Simulation summary

Ba(OH)2·H2O [Cm] by r2SCAN+rVV10, quasi-harmonic to first order => r2SCAN-calculated average linear thermal expansivity at T = 300 K 28.0 ppm/°C, Grüneisen γ (300 K, r²SCAN) 1.65, constant-volume thermal pressure coefficient at 300 K from the r2SCAN functional 3.82 MPa/K